At the rigid-ion Morse (force field) level, SiGe3O8 (P-4m2, tetragonal) (remark: doubtful: the cell and its end members may not have kept one structure) shows an energy of mixing from SiO2 and GeO2 in the Fd-3m structure of 7.211 meV/atom.